Calculated properties

Compound & Symmetry & System & Theory & Remark & E$_{f}$ [eV] \\
\hline
Sr2OsO6 & P-3 & neutral O interstitial, 27-atom cell, from the pure elements & WC & doubtful: it includes the strain energy of another functional's geometry & 1.04 \\
Sr$_{2}$CaAl$_{9}$ & #166 & neutral V$_{Al}$ (site 3 of 3), relative to the pure elements, supercell of 48 atoms & DFT-PBEsol & - & 1.02 \\
VMnIr2 & P4/mmm & neutral Ir vacancy, 32-atom cell, from the pure elements & DFT-PBEsol & doubtful & 3.36 \\
Ba4PbSn3O12 & Im-3m & neutral Sn vacancy, 40-atom cell, from the pure elements & DFT-PBEsol & - & 10.73 \\
Ga$_{2}$AlP$_{3}$ & #156 & neutral Ga$_{P}$ (site 1 of 6), relative to the pure elements, supercell of 36 atoms & DFT-PBEsol & - & 2.53 \\
PbSn$_{3}$Se$_{4}$ & #65 & neutral O$_{i}$, relative to the pure elements, supercell of 32 atoms & OFR2 & doubtful: it includes the strain energy of another functional's geometry & -0.86 \\
YNi$_{4}$Al & #65 & neutral Al$_{Y}$, relative to the pure elements, supercell of 36 atoms & DFT (r2SCAN) & - & 1.80 \\
HfNbIn & #107 & neutral Nb$_{In}$, relative to the pure elements, supercell of 27 atoms & DFT (r2SCAN) & - & 0.08 \\
Ga$_{5}$Al$_{2}$P$_{7}$ & #160 & neutral V$_{Ga}$ (site 5 of 5), relative to the pure elements, supercell of 42 atoms & PET-OMat-S (machine-learned potential) & - & 4.20 \\
MgVF$_{6}$ & #148 & neutral vanadium-on-Mg antisite defect, relative to the pure elements, supercell of 32 atoms & DFT (r2SCAN) & doubtful: the run may have ended in a false, metastable or unconverged electronic or spin state & 0.38 \\
AgCuHgGeSe4 & I-4 & neutral Ge vacancy, 32-atom cell, from the pure elements & SG4 & doubtful: it includes the strain energy of another functional's geometry & 2.73 \\
Nb$_{10}$Si$_{6}$C & #162 & neutral V$_{Nb}$ (site 2 of 3), relative to the pure elements, supercell of 34 atoms & DFT (LDA) & doubtful: it includes the strain energy of another functional's geometry & 2.20 \\
Ru2Cu3Al10 & P-1 & neutral Al-on-Cu antisite (site 2 of 2), 30-atom cell, from the pure elements & DFT-PBEsol & - & 0.88 \\
Hf$_{4}$NbC$_{2}$N$_{3}$ & #12 & neutral V$_{N}$ (next to 6 Hf), relative to the pure elements, supercell of 30 atoms & PET-MAD-S 1.6 (machine-learned potential) & - & 3.62 \\
SrCa2Ga2 & P4/mbm & neutral Sr vacancy, 30-atom cell, from the pure elements & hybrid DFT (HSE06) & doubtful: it includes the strain energy of another functional's geometry & 0.95 \\
Zr3Cr8Al & P3m1 & neutral Zr vacancy (next to 12 Cr and 4 Zr), 36-atom cell, from the pure elements & DFT (r2SCAN) & doubtful & 4.70 \\
HfNb$_{2}$VN$_{4}$ & #156 & neutral Nb$_{V}$, relative to the pure elements, supercell of 32 atoms & DFT-PBEsol & - & -0.52 \\
MgPb5S2Se4 & P-1 & neutral Se vacancy (next to 6 Pb), 36-atom cell, from the pure elements & hybrid DFT (HSE06) & doubtful: it includes the strain energy of another functional's geometry & 2.25 \\
Cd$_{5}$Zn$_{2}$Se$_{3}$Te$_{4}$ & #1 & neutral Zn$_{Te}$ (site 3 of 4), relative to the pure elements, supercell of 28 atoms & DFT-PBEsol & - & 3.09 \\
In2GaAlAs4 & P-4m2 & neutral In vacancy, 32-atom cell, from the pure elements & hybrid DFT (HSE06) & doubtful: it includes the strain energy of another functional's geometry & 4.34 \\
NiZnAs & #129 & neutral Zn$_{Ni}$, relative to the pure elements, supercell of 24 atoms & r2SCAN+rVV10 & - & 0.94 \\
ScTl$_{2}$BiS$_{4}$ & #10 & neutral S$_{Bi}$, relative to the pure elements, supercell of 32 atoms & DFT (r2SCAN) & - & 2.81 \\
LaTi2AlO6 & Pmc21 & neutral O vacancy (site 3 of 4), 40-atom cell, from the pure elements & DFT-PBEsol & - & 6.16 \\
SnSi3C2Ge2 & Pm & neutral Sn-on-Si antisite (site 5 of 6), 32-atom cell, from the pure elements & DFT (r2SCAN) & - & 1.04 \\
LaIrZn$_{11}$ & #2 & neutral Ir$_{Zn}$ (next to 10 Zn), relative to the pure elements, supercell of 26 atoms & DFT-PBEsol & - & -0.56 \\
ordered Mg$_{0.5}$Zn$_{0.5}$GaAlO$_{4}$ & #44 & neutral H$_{i}$, relative to the pure elements, supercell of 28 atoms & DFT-PBEsol & - & 2.73 \\
VNi2Ga & P63/mmc & neutral N interstitial, 32-atom cell, from the pure elements & DFT (r2SCAN) & - & -0.48 \\
MnFe$_{3}$Co & #107 & neutral V$_{Fe}$ (next to 4 Fe and 4 Mn), relative to the pure elements, supercell of 25 atoms & mBEEF & doubtful: it includes the strain energy of another functional's geometry & 1.95 \\
Sn$_{4}$PtS$_{9}$Se & #156 & neutral Sn$_{S}$ (site 5 of 9), relative to the pure elements, supercell of 45 atoms & rVV10 & - & 1.14 \\
AuAg$_{14}$Zn & #38 & neutral Au$_{Ag}$ (site 6 of 7), relative to the pure elements, supercell of 32 atoms & DFT (r2SCAN) & - & -0.21 \\
TaWMoSi$_{6}$ & #107 & neutral Ta$_{W}$, relative to the pure elements, supercell of 36 atoms & r2SCAN+SOC & - & -0.26 \\
Ta$_{6}$W$_{5}$Al & #12 & neutral V$_{Ta}$ (next to 1 Al, 6 Ta and 7 W), relative to the pure elements, supercell of 24 atoms & rMS-RPBEl & doubtful: it includes the strain energy of another functional's geometry & 4.82 \\